DFT results

## BaFe2HfO6 (P4/mmm)
DFT-PBEsol results
remark: doubtful
average of the 12 shortest interatomic distances from the Hf site: 2.486 Å

## Ca2LaTaO6 (I4/m)
RPBE results
remark: doubtful
hole effective mass (harmonic mean over directions): 1.566 m_e

## Ga2AlAs3 (Cm, No. 8)
DFT-PBEsol results
formation enthalpy: -0.35 eV atom⁻¹

## NiFeGaO4 (Imma)
PBE+U results
max. atomic spin moment m_s: 4.220 μB

## CuMnCl4 (Cmmm, No. 65)
AM05 results
remark: doubtful: it relaxed to a cell whose proportions differ from the given one's by over 8%
net spin moment: 0.67 μB/atom

## tetragonal perovskite potassium niobate, uniaxially strained by +2.4% along [100], zero transverse strain
GW (G0W0 from LDA) results
calculated direct band gap: 3.616 eV

## La2Ni2I (P-6m2, No. 187), -0.75% equibiaxial strain in (11-20)
MACE-MPA-0 (machine-learned potential) results
E(ε) − E(0): 0.468 meV/atom
average in-plane normal stress (+ tensile, − compressive): -0.383 GPa

## ordered SnS0.25Se0.75 (Pm, No. 6), under uniaxial strain of +1% in the [001] direction
rev-vdW-DF2 results
average volume per atom: 26.9 A^3/atom